Calculated properties

F-43m 3C-SiC with In impurities filling 3.7% of the C sites (N_In = 1.8×10²¹ cm⁻³), periodic dopants in charge state q = 0, undoped lattice parameters from r2SCAN, w/o SOC
functional: HSE06 on r²SCAN geometries
remark: not checked against measurements
energy shift on doping of the lowest component of the split valence band maximum in the majority-spin channel: -0.266 eV
spectral weight (SW) of the lowest-energy majority-spin level arising from VBM splitting: 80 %
ΔE on doping, 2nd-lowest split VBM level (majority spin): 2.239 eV
majority-spin spectral weight of the second-lowest VBM sublevel: 11 %

intermediate of the gas-phase reaction Hf(N(CH3)2)3Cp + cyclo[OSiH2OSiH2] → Hf(OSiH2OSiH2N(CH3)2)(N(CH3)2)2Cp, singlet, with both the old and the new bonds; second reactant: a molecular model of a siloxane ring of two Si; surface modeled: silica
functional: ωB97X-D3(BJ)
Hf-N internuclear distance for the bond broken in going from reactants to products: 2.29 Å
Hf-N Mayer bond order (bond broken by the reaction): 0.48
Si-O internuclear distance for the bond broken in going from reactants to products: 1.80 Å
Si-O Mayer bond order (bond broken by the reaction): 0.72
separation of the hafnium and oxygen atoms between which the reaction forms a bond: 2.23 Å
Mayer bond order of the Hf–O bond formed in the reaction: 0.34

amorphous mixed oxide of indium, gallium and zinc in the atomic proportions 4:2:3, Zn atom (bonded to 3 O; to 4 O without the defect; 1.92 Å from the defect) at an O vacancy (charge 0; the missing O was bonded to 1 In, 1 Ga and 2 Zn; nearest metals Ga at 1.7 Å, Zn at 1.9 Å, Zn at 2.0 Å, In at 2.9 Å and Ga at 3.2 Å)
functional: HSE06 on r²SCAN geometries
remark: such values missed their lab check; a learned potential made the glass
QCC C_Q for Zn-67: 27.8 MHz

the reaction MoO(C6H6)* → MoO* + C6H6* on Mo(110)
functional: RPBE//rev-vdW-DF2
remark: this method puts whole depositions too far uphill
energy change of the surface reaction, each species adsorbed on its own: 0.16 eV

reaction Al(CH3CH(CH2)CH3)3* → Al(CH3CH(CH2)CH3)2* + CH3CH(CH2)CH3* on Al-terminated θ-CuAl2(001) precovered with 1.6 dmap per nm², 1.83 nm² cell, dmap: 1-dimethylamino-2-propoxide
functional: RPBE//rev-vdW-DF2
remark: the surface itself rearranges; the layer rearranges into a higher form than its reference, and a lower one may exist
TS energy vs. gas-phase reactant: 2.01 eV

S at the Σ11 (113)[1-10] symmetric tilt grain boundary in fcc Rh, one solute atom per 0.84 nm²
functional: PBEsol
remark: only its sign in r2SCAN was checked against measurements
change in Griffith work of interfacial separation per solute atom (Rice-Wang, negative if embrittling), solute at the energetically preferred site on either fracture surface: -3.07 eV

hydrogen-passivated Si0.5Ge0.5(100)-(2×1) surface with a single H on every dimer atom, Mo(CO)6 adsorbed, 1.22 nm² of surface per supercell
functional: transition-state theory on ωB97M-V//r²SCAN+rVV10
remark: not checked against measurements; one random arrangement of the alloy
150 °C rate constant for desorption as the intact molecule, as log10(k/s⁻¹): 11.7
250 °C rate constant for desorption as the intact molecule, as log10(k/s⁻¹): 12.7

4H-SiC (P63mc), Ca on Si's site, on the quasi-cubic site of Si, net spin 1 μB at charge -1 and 0 μB at charge -2
functional: r²SCAN + one-dimensional multiphonon theory with HSE06 coupling
remark: other routes probably dominate; such values missed their lab check badly, and real capture can be far faster
electron capture cross section by direct multiphonon emission at 300 K for the defect in charge state -1: 2.5e-21 cm²

the gas-phase dissociative ionization e⁻ + RhCp(PMe3) → Rh(PMe3)⁺ + Cp + 2 e⁻
functional: B2GP-PLYP-D3(BJ)//ωB97X-D3(BJ)
remark: not checked against measurements; a ground state's spin is unsure
thermodynamic threshold energy at 0 K: 9.22 eV

gas-phase reaction LuMe3 → LuMe2 + Me
functional: ωB97M-V//PBE0-D3(BJ)
remark: not checked against measurements
BDE at 298 K: 282.0 kJ mol⁻¹
Gibbs free energy of reaction at 298 K and 1 bar: 240 kJ mol⁻¹
Gibbs free energy of reaction at 500 K and 1 bar: 210 kJ mol⁻¹
Gibbs free energy of reaction at 700 K and 1 bar: 180 kJ mol⁻¹

the reaction SiI(CH3)3* → SiI(CH3)2* + CH3* on Cu(111)
functional: RPBE//rev-vdW-DF2
remark: not checked against measurements; an adsorbate has partly split
energy change of the surface reaction, each species adsorbed on its own: 0.85 eV

an isolated pair of neutral Nb and Sb atoms, lowest electronic state found, spin-unrestricted
functional: scalar-relativistic LDA
remark: unlike r2SCAN's
2M_S at R = 0.4 Å: 0.00
2M_S at R = 0.45 Å: 0.00

free-standing ZrO2 slab (parent phase: polar orthorhombic Pca21, orientation: (111), cation layers: 5), P ∥ c, 3 NH3(ads) per face, 46 Å² cell
functional: r²SCAN+rVV10
remark: the same calculation in HSE06 missed its lab check; sensitive to the arrangement of H; the k-mesh can miss a band edge
ionization energy from the bulk VBM at the positive polar surface: 3.97 eV
bulk-referenced ionization potential of the negatively polarized surface: 5.28 eV

a-In-Zn-O (In:Zn = 1:3) containing an O_i defect, at a site where it rests at charge 0 as a peroxide ion, with O bonded to Zn at 1.98 Å, Zn at 2.04 Å, Zn at 2.42 Å, and O bonded to Zn at 1.98 Å, Zn at 2.04 Å, Fermi level at the conduction band minimum, against ½O2
functional: HSE06
remark: a learned potential made the glass; not checked against measurements, and a related check on crystals missed; one site in one model
formation energy at charge 0: 0.66 eV
formation energy at charge -2: -0.04 eV

amorphous Ga-Zn oxide (Ga:Zn = 1:1), Zn atom (neighbours O at 1.93, 2.00 and 2.01 Å; H at 1.69 and 2.09 Å; nearest metal Ga at 3.11 Å; 1.69 Å from the defect) at an O vacancy holding two H (charge 0; as two H on metals; the missing O was bonded to 2 Ga and 1 Zn; nearest metals Ga at 1.8 Å, Zn at 1.9 Å, Ga at 2.2 Å, Zn at 3.2 Å and Ga at 3.2 Å)
functional: LAK ΔSCF on r²SCAN geometries
remark: not checked against measurements; a learned potential made the glass
ΔEB(Zn 2p) with respect to the pristine-film Zn average: -0.16 eV

amorphous mixed oxide of indium, gallium and zinc in the atomic proportions 2:1:1, nearest metal to an H on metal at interstitial H (charge -1)
functional: r²SCAN
remark: such values missed their lab check, which had only other elements; a learned potential made the glass; some sites include a lasting rearrangement of the glass; most sites probably have a lower form
¹¹⁵In C_Q magnitude (mean of 10 In sites): 244 MHz
lower end of the range of ¹¹⁵In C_Q magnitudes at 10 indium sites: 150 MHz
maximum magnitude of the ¹¹⁵In quadrupolar coupling constant C_Q over 10 In sites: 398 MHz
¹¹⁵In C_Q magnitude std. dev. (1σ, 10 In sites): 72 MHz
size of the quadrupole coupling C_Q of ¹¹⁵In (mean over the 3 sites where it's bonded to 4 O and 1 H): 256 MHz
size of the quadrupole coupling C_Q of ¹¹⁵In (mean over the 6 sites where it's bonded to 5 O and 1 H): 245 MHz

hafnium zirconate (HfZrO4) (Pc, no. 7), V_O-Y_Zr complex, +1 charge state, polar o-phase, Hf and Zr ordered on alternate (001) planes, O site with O–Zr = 2.04–2.16 Å (×2) and O–Hf = 2.13 Å (×1)
functional: r²SCAN
remark: such values missed their lab check, which had only other elements; the frozen core may make Hf's shifts 10 to 20% too large
initial-state ΔBE(Hf 4f) vs. defect-free crystal (single atom at r = 3.1 Å from defect center): 0.22 eV
initial-state ΔBE(Hf 4f) vs. defect-free crystal (single atom at r = 5.4 Å from defect center): 0.37 eV

gas-phase dissociative electron attachment e⁻ + SiHMe2Cl → SiHMe2⁻ + Cl
functional: PBE0-D3(BJ)//ωB97X-D3(BJ)
remark: not checked against measurements
thermodynamic threshold energy at 0 K: 4.03 eV

the reaction TiI2* + H* → TiI* + HI* on Al-terminated Al3Ti(110)
functional: harmonic transition-state theory on RPBE//rev-vdW-DF2
remark: only an estimate, as no saddle converged
log₁₀(k1/s⁻¹), forward step, per site with θ = 1 for each adsorbed reactant, T = 200 °C: -4.9
log₁₀(k1/s⁻¹), forward step, per site with θ = 1 for each adsorbed reactant, T = 300 °C: -1.7
log₁₀(k1/s⁻¹), forward step, per site with θ = 1 for each adsorbed reactant, T = 400 °C: 0.5
common logarithm of the rate constant of the back reaction in s⁻¹ per site, at 300 °C and unit coverages: 11.4

rhombohedral germanium(II) telluride, Li_Ge
functional: HSE06
remark: this method missed its lab check
highest stable charge state: 0.00 e
lower end of the stable charge-state range: -1 e

an O vacancy with added N near the interface of amorphous Al2O3 on amorphous InGa3Zn2O8, 1.1 Å into the amorphous InGa3Zn2O8 from interface 1
functional: HSE06
remark: one site in one model
net spin magnetic moment in charge state +3: 2 μ_B
nearest-neighbour distance of the N atom (N–O), q = +3: 1.214 Å
q_IAO(N), charge state +3: -0.12 e
largest Hirshfeld atomic magnetic moment, on N, in charge state +3: 0.97 μ_B

clean W(110), surface W atom (bonded to 10 W, and to C and Ru of the adsorbate; 0.1 Å above the adsorbate-free surface's top heavy atom) beside reacted tricarbonyl(1,3-cyclohexadiene)ruthenium (split into C8H8O2Ru (on W) and CO (on W)), areal coverage of 0.88 per square nanometer
functional: RPBE ΔSCF on r²SCAN+rVV10 geometries
remark: its lab check passed, but had no case like this; other products may be lower
W 4f7/2 XPS peak position on a Fermi-referenced binding-energy scale calibrated with one measured line: 31.38 eV
ΔEB(W 4f7/2) relative to the substrate line: -0.01 eV

4-layer stack of H-MoTe2 in AbA BcB CaC AcA stacking, sites labeled bottom to top, uppercase for anions and lowercase for cations
functional: optB86b-vdW
remark: not checked against measurements
valence band maximum with respect to the top-surface vacuum level: -4.976 eV
conduction band edge with respect to the vacuum level above the slab: -4.145 eV

β-trisilicon tetranitride, As_N, 6h Wyckoff site, 3 Si neighbours, mean distance 1.74 Å
functional: r²SCAN with HSE06 band edges
remark: the host's gap may be too narrow
E(2+/0) - E_VBM: 1.03 eV
E_CBM - E(2+/0): 4.74 eV
E(0/2-) - E_VBM: 5.01 eV
E_CBM - E(0/2-): 0.76 eV